Calculated properties

[r²SCAN] HfZrMoAu in P4mm, on the lattice of HfZrMoRh: ab-plane electron-phonon resistivity at room temperature = 24.17 μΩ cm, e-ph resistivity at room temperature (I ∥ c) = 18.46 μΩ cm, total EPC strength λ = 0.512, 300 K electron mean free path = 5.205 nm
[r²SCAN] Ga₂PdPtZr₂ in No. 187: DOS within ~0.2 eV of E_F = 0.575 states/eV per atom, polarization-averaged intraband plasma energy = 5.461 eV, basal-plane Drude plasma energy ħω_p = 3.708 eV, ħω_p,c = 7.871 eV, ρ_0λ averaged over transport directions = 10.10 10⁻¹⁶ Ω m², ρλ perpendicular to the c-axis = 22.55 10⁻¹⁶ Ω m²
[r2SCAN+D3(BJ)-ATM] stannite CdCu₂GeSe₄, +1.6% axial strain in the [100] direction: V/N = 22.9 Å^3/atom
[HISS+SOC] Sc4AlN5 in I4/m: calculated direct gap E_g,dir = 2.855 eV, hole eff. mass (directional harmonic avg.) = 0.385 mₑ
[LDA] SnPb₄SSe₄ in No. 160: V/N = 27.2 Å^3/atom
[optB88-vdW] Zn₂PdBa in No. 166, (0001)-plane biaxial strain: +3.6%, cell clamped out of plane: lowest optical-branch frequency at the BZ center (negative for an imaginary mode) = 50.23 cm⁻¹
[PBEsol] PdMo₂Hf₃ in No. 123, lattice fixed to that of Nb₃Mo₂Pd: electrical resistivity at 300 K = 20.0 μΩ cm
[LDA] fluorite-type PbO₂: calculated bandgap = 0.00 eV; vs experimental value: PbO2 (β, P42/mnm): optical gap 1.7 eV
[HSE06] ordered Sn₀.₅Ge₀.₅S₀.₅Se₀.₅ in No. 160, (0001) in-plane biaxial strain of +3%: calculated direct gap E_g,dir = 0.579 eV
[PBEsol] Sc₂SeP in No. 160: elastic constant C13 = 56.39 GPa, elastic constant C33 = 192.9 GPa, elastic constant C44 = 68.92 GPa, polarization-averaged intraband plasma energy = 3.245 eV, basal-plane Drude plasma energy ħω_p = 3.859 eV, ħω_p,c = 1.343 eV
[LAK] Al₅Hf in No. 65: DOS within ~0.2 eV of E_F = 0.514 states/eV per atom
[AM05] InHg₂KSe₄ in No. 23: V/N = 31.8 Å^3/atom
[r²SCAN] SnZrSe₂Te₂ in No. 6: DOS within ~0.4 eV of E_F = 0.274 states/eV per atom
[r²SCAN] alpha-Pt₂Si: lowest optical-branch frequency at the BZ center (negative for an imaginary mode) = 137.2 cm⁻¹
[MACE-MPA-0 (machine-learned potential)] ordered Ga₀.₂₅Al₀.₇₅P₀.₇₅Sb₀.₂₅ in No. 38: bulk modulus K = 79 GPa
[EAM (force field)] AgPt₃Pd in No. 15: lowest optical-branch frequency at the BZ center (negative for an imaginary mode) = 64.80 cm⁻¹